Computed values

According to DFT (PBEsol), a cadmium atom occupying a zinc lattice site (CdZn) in W2Ir3Zn (space group P4/mmm) (site fraction 1/4) has a substitution energy of 0.99 eV. At the r2SCAN meta-GGA level, a neutral vacant indium site (VIn) in BaMg2AgIn (space group I4mm) (45 atoms per supercell, pure elements as reference) shows a formation energy of 0.94 eV. At the HSE06 hybrid DFT level, Ca3CuN2O (110) (space group P4/mmm) (film thickness 4.9 Å) shows a work function of 3.48 eV. At the r2SCAN meta-GGA level, ZrNiGe (001) (space group Pnma) (film thickness 10.9 Å) shows a density of states within about 0.2 eV of the Fermi level of 0.582 states/eV per atom. According to N12-SX, YAgSSe (100) (space group P21) (film thickness 12.5 Å) has a theoretical smallest direct gap of 2.485 eV. According to PET-MAD-S 1.6 (machine-learned potential), Cs3K2AuAs2 (space group R-3m) has a volume of 36.2 Å³ per atom. According to HSE06 hybrid DFT, a neutral vacant tungsten site (VW) (4-fold site) in W3B2 (space group P4/mbm) (simulation box of 30 atoms) has a density of states within about 0.4 eV of the Fermi level of 0.322 states/eV per atom. According to TASK, a bismuth atom occupying a germanium lattice site (BiGe) in GeSe2 (space group I-42d) (site fraction 1/16) has a net spin moment of the cell of 1 μB and a largest spin moment on one atom of 0.111 μB.